{"compound": "Ca2Ti2SnO8", "space_group": "C2/m, #12", "system": "(100) surface plane, 10.4 Å film", "method": "rigid-ion Morse (force field)", "surface energy per unit area [J/m2]": 0.93}
{"compound": "Pt2PdNi6", "space_group": "P42/mnm", "system": "(100) surface, 11.5 Å film", "method": "EAM (force field)", "surface energy per unit area [J/m2]": 2.47}